First-principles data

GaAlSeS, two-dimensional structure, 2L, parallel, top-layer Se over bottom-layer S; r²SCAN+D3(BJ) (remark: doubtful); electron affinity 3.32 eV
NiPtO4 [P-3m1], 1/1 superlattice; DFT (LDA); calculated band gap 0.41 eV
TaNbS [P4mm], 1/1 superlattice; HSE06+D3(BJ); density of states within about 0.4 eV of the Fermi level 0.386 states/eV per atom
MgY3C [Pm-3m]; hybrid DFT (HSE06); calculated band gap 0.00 eV
FeN2 [Pnnm]; WC; volume 7.5 Å³ per atom
Sc4Os3Ru3Co2 [R-3m], 2 + 2 superlattice; DFT (r2SCAN); density of states within about 0.4 eV of the Fermi level 0.776 states/eV per atom; spin polarisation near the Fermi level -19.65 %; largest spin moment on one atom 1.483 μB
In4SbAs2P [Pm], 2/2 superlattice; DFT (r2SCAN); density 5.380 g/cm³; mean distance to the nearest neighbour 2.628 Å; lattice constant a 7.548 Å; lattice constant b 4.351 Å; lattice constant c 14.32 Å; β of the conventional cell 90.02 °
Pb2H2O2ClBr [P3m1]; SCAN; energy of formation -1.22 eV per atom
LaFe2Sn2 [I4/mmm]; DFT-PBEsol; density of states within about 0.4 eV of the Fermi level 1.017 states/eV per atom; spin polarisation near the Fermi level -43.73 %; largest spin moment on one atom 2.508 μB
HfNbSi2C4 [Pm], 1 + 1 superlattice; PET-MAD-S 1.6 (machine-learned potential); volume 12.3 Å³ per atom
BaSrCu2Ge4 [Amm2], 1 + 1 superlattice; DFT (r2SCAN); energy of formation -0.44 eV per atom
V2Ni3Pd3 [Pmmn], 2/2 superlattice; DFT (r2SCAN); density 9.786 g/cm³; mean distance to the nearest neighbour 2.491 Å; lattice constant a 3.710 Å; lattice constant b 7.537 Å; lattice constant c 7.248 Å; mean distance from Ni to its 12 nearest neighbours 2.560 Å